Simulation summary

HSE06 gives a pair made of Ba on the Hf site and Zr on the Hf site (Ba_Hf–Zr_Hf) in monoclinic HfO2 (spin-1/2 center with charge -1 and roughly C1 symmetry) (remark: this charge is never the stable one) a total net spin on barium atoms of 0.02 electrons, a total net spin on hafnium atoms of -0.03 electrons, a total net spin on oxygen atoms of 1.01 electrons and a total net spin on zirconium atoms of 0.00 electrons.